Ir$_{2}$RuSi$_{2}$ (P$\bar{3}$m1) was studied in r2SCAN meta-GGA, where its bulk modulus equals 252 GPa.
Within r2SCAN meta-GGA, Y3BiO6 (R-3) is found to have a bulk modulus of 141 GPa.
ScKO$_{2}$ (R$\bar{3}$m) was studied in r2SCAN meta-GGA, where its bulk modulus equals 109 GPa.
Ni$_{2}$Fe$_{3}$NbP$_{6}$O$_{24}$ (R3) was studied in r²SCAN+U, where its bulk modulus equals 140 GPa.
Within r2SCAN meta-GGA, Al$_{4}$Fe$_{5}$ (I4/mmm) is found to have a bulk modulus of 137 GPa.
Within r2SCAN meta-GGA, NbFe3Ni12 (Im-3m) is found to have a bulk modulus of 215 GPa.
Pd$_{15}$VB$_{8}$ (Cm) was studied in r2SCAN meta-GGA, where its bulk modulus equals 177 GPa.
Within r2SCAN meta-GGA, TaCu$_{3}$Se$_{2}$S$_{2}$ (Cmm2) is found to have a bulk modulus of 41 GPa.
Within r²SCAN+rVV10, Sb$_{2}$F$_{7}$ (P2$_{1}$/m) is found to have a bulk modulus of 26 GPa.
MnTe$_{2}$ (Pnnm) was studied in r2SCAN meta-GGA, where its bulk modulus equals 39 GPa. Experiment gives it a bulk modulus of 36 GPa (marcasite).
Sn$_{8}$Ga$_{7}$Pt$_{8}$Mn (F$\bar{4}$3m) was studied in r2SCAN meta-GGA, where its bulk modulus equals 115 GPa.
SnNa$_{3}$F$_{7}$ (Imma) was studied in r²SCAN+rVV10, where its bulk modulus equals 25 GPa.